Computed values

According to r²SCAN+D4, Ag2 Li4 Po1 Te2 (P-3m1, #164) has an enthalpy of formation of -0.75 eV/atom.
At the r²SCAN+D4 level, Ir1 Te1 (R-3m, #166) shows an enthalpy of formation of 0.09 eV/atom.
At the r²SCAN+rVV10 level, Ag1 O3 Ta1 (R-3c, #167) shows an enthalpy of formation of -2.27 eV/atom.
At the DFT-r2SCAN level, Ge2 Mo2 Tc5 (P3m1, #156) shows an enthalpy of formation of -0.07 eV/atom.
According to DFT-r2SCAN, Mg1 Sb1 Zr1 (P4/nmm, #129) has an enthalpy of formation of -0.64 eV/atom.
At the DFT-r2SCAN level, TiNiB (Cmcm) shows an enthalpy of formation of -0.71 eV/atom.
At the r²SCAN+rVV10 level, In2 N4 W1 (Fd-3m, #227) shows an enthalpy of formation of -0.23 eV/atom.
According to DFT-r2SCAN, O7 Sc2 Si2 (P2_1/c, #14) has an enthalpy of formation of -3.44 eV/atom.
According to DFT-r2SCAN, Li2 Mg1 O4 Ti1 (Pmn2_1, #31) has an enthalpy of formation of -2.85 eV/atom.
According to r²SCAN+rVV10, ScRhTe (F-43m) has an enthalpy of formation of -1.19 eV/atom.
According to r²SCAN+rVV10, tetragonal TlSe has an enthalpy of formation of -0.37 eV/atom. In experiments on it, the formation enthalpy is -14.65 kcal/mol (298 K).
According to DFT-HSE06, BiRhO3 (R3c) has an enthalpy of formation of -0.95 eV/atom.
According to DFT-HSE06, Be1 Se2 Zn1 (I-42d, #122) has an enthalpy of formation of -0.89 eV/atom.
At the r²SCAN+rVV10 level, AuIn3Te5 (P1) shows an enthalpy of formation of -0.35 eV/atom.
At the DFT-r2SCAN level, Cu2 Li4 O1 (P4/nmm, #129) shows an enthalpy of formation of -0.75 eV/atom.
According to r²SCAN+rVV10, Cd1 Li2 Si1 (P6_3/mmc, #194) has an enthalpy of formation of -0.23 eV/atom.
At the r²SCAN+rVV10 level, Ba4AgHgGeAs (P4/mmm) shows an enthalpy of formation of -0.76 eV/atom.
At the DFT-r2SCAN level, Bi1 Cr2 Gd1 O6 (Pmc2_1, #26) shows an enthalpy of formation of -2.50 eV/atom.
According to DFT-r2SCAN, As8 Cd3 Hg1 Mg4 Zn4 (C2/c, #15) has an enthalpy of formation of -0.36 eV/atom.
According to r²SCAN+rVV10, In3 Te1 (Im-3m, #229) has an enthalpy of formation of -0.09 eV/atom.
According to DFT-r2SCAN, Bi1 Hf2 N1 (P6_3/mmc, #194) has an enthalpy of formation of -0.87 eV/atom.
According to DFT-r2SCAN, TiSiSe (P4/nmm) has an enthalpy of formation of -0.94 eV/atom.
At the DFT-HSE06 level, Al1 Be1 Ga3 Mg1 Mn2 Mo3 O16 (P3m1, #156) shows an enthalpy of formation of -2.19 eV/atom.
At the DFT-r2SCAN level, Mg1 N4 Zr3 (Pm-3m, #221) shows an enthalpy of formation of -1.81 eV/atom.
According to DFT-r2SCAN, O8 Ra2 Si2 Zr1 (P4bm, #100) has an enthalpy of formation of -3.30 eV/atom.
At the DFT-r2SCAN level, Ca2YCu2Si2S (P21/m) shows an enthalpy of formation of -0.98 eV/atom.
According to DFT-r2SCAN, As1 S1 Si1 (Pnma, #62) has an enthalpy of formation of -0.34 eV/atom.
According to DFT-PBEsol, Cs1 Ga1 Si7 Te12 (P1, #1) has an enthalpy of formation of -0.14 eV/atom.
At the DFT-r2SCAN level, B6 Nb1 Y1 Zr1 (P6mm, #183) shows an enthalpy of formation of -0.87 eV/atom.
At the r²SCAN+rVV10 level, In9 Ni4 Sm11 (Cmmm, #65) shows an enthalpy of formation of -0.61 eV/atom.
According to DFT-r2SCAN, Ta5ZnGe2 (I4/mcm) has an enthalpy of formation of -0.30 eV/atom.
According to r²SCAN+rVV10, As1 Cd2 In1 S2 (Cmc2_1, #36) has an enthalpy of formation of -0.61 eV/atom.